{"compound": "CuMg2AlSe4", "space_group": "I-42m", "method": "HSE", "calculated minimum direct band gap [eV]": 2.71, "density [g/cm^3]": 3.91, "energy relative to the most stable decomposition products [meV atom⁻¹]": 14}
{"compound": "Ni2HTeO6", "space_group": "P1", "method": "HSE", "calculated minimum direct band gap [eV]": 2.30}
{"compound": "silver hexathiohypodiphosphate (Ag2PS3)", "space_group": "P2_1/c", "method": "HSE", "calculated minimum direct band gap [eV]": 2.87}
{"compound": "MgGa2Te2S2", "space_group": "R-3m", "method": "HSE06+D3", "calculated minimum direct band gap [eV]": 2.82, "bandgap calculated with spin–orbit coupling (SOC) [eV]": 1.78, "density [g/cm^3]": 4.64, "energy relative to the most stable decomposition products [meV atom⁻¹]": 8}
{"compound": "Tl2ZrTe3", "space_group": "P21/m", "method": "r2SCAN+rVV10", "calculated minimum direct band gap [eV]": 0.26}
{"compound": "IrTe7Se32", "space_group": "P1", "method": "HSE", "calculated minimum direct band gap [eV]": 0.46}
{"compound": "Ag2CdGeTeSe3", "space_group": "Cm", "method": "HSE", "calculated minimum direct band gap [eV]": 0.69, "bandgap calculated with spin–orbit coupling (SOC) [eV]": 0.61}
{"compound": "Bi24PdAs7S48", "space_group": "P1", "method": "HSE", "calculated minimum direct band gap [eV]": 1.35}